Sr3OsO6 (P-1), V_Sr^{×} (5-fold site), simulation box of 30 atoms by r²SCAN (remark: doubtful: the cell, or its vacuum, may be too small for this result) → density of states within about 0.4 eV of the Fermi energy 0.338 states/eV per atom
HfZrTaSe6 (P3m1), Bi_Ta, 1 in every 4 substituted by mBEEF → density of states within about 0.4 eV of the Fermi energy 0.206 states/eV per atom
Sc10Ge4N3 (I4/mmm) by GGA-PBEsol → density of states within about 0.4 eV of the Fermi energy 0.588 states/eV per atom
RhCoNi4Al6 (Pmm2) by LDA → density of states within about 0.4 eV of the Fermi energy 0.520 states/eV per atom, largest single-site spin moment (m_max) 0.020 Bohr magnetons
La7Pt28Al19Sn2 (P1), two widely spaced dopants by GGA-PBEsol → density of states within about 0.4 eV of the Fermi energy 0.318 states/eV per atom, pair interaction energy E_int (negative values indicate attraction) -1.141 eV
PdAu (R-3m), Cu_Au, 1 in every 16 substituted by r²SCAN → density of states within about 0.4 eV of the Fermi energy 0.680 states/eV per atom
MgZr3Ti2 (P4/mmm), Ag_Mg, 1 in every 4 substituted by r²SCAN+rVV10 → density of states within about 0.4 eV of the Fermi energy 1.076 states/eV per atom
WAl12 (Im-3), Be_Al, Be doping level: 2.08% by HSE (remark: doubtful) → density of states within about 0.4 eV of the Fermi energy 0.273 states/eV per atom
CoPd6Zn (P4/mmm), Co_Zn^{×}, simulation box of 32 atoms by GGA-PBEsol → density of states within about 0.4 eV of the Fermi energy 1.198 states/eV per atom, DOS spin polarization near EF -40.42 %, M_tot per cell 15.34 Bohr magnetons, largest single-site spin moment (m_max) 2.082 Bohr magnetons
Pd3InAs (P1), V_Pd^{×} (site 6 of 6), simulation box of 30 atoms by OFR2 → density of states within about 0.4 eV of the Fermi energy 0.412 states/eV per atom
Ba2Au6Ge3 (P31m) by r²SCAN → density of states within about 0.4 eV of the Fermi energy 0.392 states/eV per atom
MgAl11N8As4 (P3m1), two widely spaced dopants by HSE12s → density of states within about 0.4 eV of the Fermi energy 0.060 states/eV per atom